Calculated properties

With AM05, we obtain for Cu₆BiSbTe₈ (Amm2, no. 38) (remark: doubtful: it includes the strain energy of another functional's geometry) a Cu₃BiTe₄–Cu₃SbTe₄ mixing energy (I4̄2m endmembers as reference) of 0.568 meV per atom.